At the rev-vdW-DF2 level, the band of the symmetric C-H stretch of CH3 bonded to N (4 modes per cell) at the reacting site after the step Si-H* + HfCp(NMe2)3 → Si-Hf(C5H5)(NMe2)2* + HNMe2 on 2×1-reconstructed (100) face of silicon with one hydrogen atom chemisorbed on every dimer atom (1.2 nm² cell) (remark: not checked against measurements; the product may have lower forms) shows an infrared intensity (per cell, field normal to the surface) of 61 km/mol.
At the r²SCAN+rVV10 level, the band of the Si-O stretch of OH bonded to In and Si (mixed with the motion of the slab's own bonds; one mode per cell) at the reacting site after the step O-H* + InMe3 → O-InMe2* + CH4 on alpha-cristobalite SiO₂ (101) surface carrying 4.9 × 10¹⁴ single silanols/cm² (1.6 nm² cell) (remark: not checked against measurements; the product may have lower forms) shows an infrared intensity (per cell, field normal to the surface) of 59 km/mol.
At the PBEsol level, the band of the Si-N stretch of NH2 bonded to Si (mixed with the motion of the slab's own bonds; bend of NH bonded to two Si; one mode per cell) at the reacting site after the step N-HfCl3* + NH3 → N-HfCl2(NH2)* + HCl (earlier: HfCl4 binds at N-H and loses Cl as HCl) on NH₂/NH-terminated β-Si₃N₄(0001) (6.0 NH₂ nm⁻², 6.0 NH nm⁻²) (1.5 nm² cell) (remark: not checked against measurements; the product may have lower forms; rough, from few k-points) shows an infrared intensity (per cell, summed over both in-plane directions) of 10 km/mol.